When BS (space group C2/m) (temperature: 300) is calculated with HSE06+D3, the highest principal lattice thermal conductivity at 300 K from the Peierls–Boltzmann equation with the HSE06 hybrid functional is 262.94 W/(m·K), the mean phonon thermal conductivity κ_ph at 300 K for isotopically pure material (Boltzmann transport, HSE06) is 141.66 W/(m·K), the HSE06-BTE ratio of four-phonon to total scattering for heat-conducting modes at T = 300 K is 1.6 %, the Λ_50 at 300 K (phonon BTE, HSE06) is 285.5 nm, the a-axis lattice thermal conductivity at 300 K (BTE, HSE06) is 26.49 W/(m·K) and the lattice thermal conductivity κ_b at 300 K from HSE06 BTE calculations is 262.94 W/(m·K). We ran DFT-HSE06 on chalcopyrite BeSiN₂ (temperature: 300) and found that its highest principal lattice thermal conductivity at 300 K from the Peierls–Boltzmann equation with the HSE06 hybrid functional is 216.71 W/(m·K), its mean phonon thermal conductivity κ_ph at 300 K for isotopically pure material (Boltzmann transport, HSE06) is 198.40 W/(m·K), its HSE06-BTE ratio of four-phonon to total scattering for heat-conducting modes at T = 300 K is 2.0 %, its Λ_50 at 300 K (phonon BTE, HSE06) is 187.0 nm, its a-axis lattice thermal conductivity at 300 K (BTE, HSE06) is 175.97 W/(m·K) and its lattice thermal conductivity κ_b at 300 K from HSE06 BTE calculations is 175.97 W/(m·K).